DFT results

| Crystal | Space group | Theory | Lattice constant a [angstrom] | Density [g/cm3] | Nearest-neighbor distance averaged over all atoms [angstrom] |
|---|---|---|---|---|---|
| RhAgF6 | R-3 | r2SCAN meta-GGA | 5.019 | 5.111 | 1.949 |